Simulation summary

1. NaHF2 (R-3m, rhombohedral): CAM-B3LYP calculated band gap 12.26 eV
2. NaYAs2O7 (C2, monoclinic): SevenNet-l3i5 (machine-learned potential) cell volume per atom 15.1 Å³ per atom